orthorhombic WNbTa2S8 [No. 25], W_Ta^{×} defect (site 2 of 2), pure-element reservoirs, 24-atom supercell by optB88-vdW (remark: doubtful: it includes the strain energy of another functional's geometry) => energy of formation 0.72 eV
trigonal Sn2Ga3PtY3 [No. 157], C_i^{×} defect, pure-element reservoirs, 27-atom supercell by HSE06 (remark: doubtful: it includes the strain energy of another functional's geometry) => energy of formation 1.65 eV
hexagonal RuMgAs [No. 189], V_Ru^{×} defect, pure-element reservoirs, 54-atom supercell by PBEsol => energy of formation 0.92 eV
trigonal Ag6SrBa2 [No. 162], C_i^{×} defect, pure-element reservoirs, 27-atom supercell by HSE06 (remark: doubtful: it includes the strain energy of another functional's geometry) => energy of formation 3.80 eV
orthorhombic Pd2RbF5 [No. 74], V_Pd^{×} defect (4-fold site), pure-element reservoirs, 32-atom supercell by PBEsol => energy of formation -0.40 eV
tetragonal Al5Pt4Rh [No. 83], V_Al^{×} defect (8-fold site), pure-element reservoirs, 30-atom supercell by PBEsol => energy of formation 1.51 eV
monoclinic Ga3In3Sc2N8 [No. 8], V_Ga^{×} defect (site 3 of 3), pure-element reservoirs, 32-atom supercell by PBEsol (remark: doubtful: the cell, or its vacuum, may be too small for this result) => energy of formation 6.36 eV
Zr5Pb3As [P63/mcm], neutral Pb-on-Zr antisite (7-fold site), 36-atom cell, from the pure elements by PBEsol => energy of formation 2.97 eV
Y3Zn9Al2 [C2/m], neutral Y vacancy (17-fold site), 28-atom cell, from the pure elements by r²SCAN+SOC (remark: doubtful: it includes the strain energy of another functional's geometry) => energy of formation 3.53 eV
rhombohedral AlHf2N [No. 166], Al_i^{×} defect, pure-element reservoirs, 28-atom supercell by optB88-vdW (remark: doubtful: it includes the strain energy of another functional's geometry) => energy of formation 2.36 eV
SnGe3Si12 [Cm], neutral Si interstitial, 48-atom cell, from the pure elements by BEEF-vdW (remark: doubtful: it includes the strain energy of another functional's geometry) => energy of formation 2.83 eV
monoclinic ZnCd5S6 [No. 6], V_S^{×} defect (site 2 of 6), pure-element reservoirs, 24-atom supercell by HSE06 (remark: doubtful: it includes the strain energy of another functional's geometry) => energy of formation 2.87 eV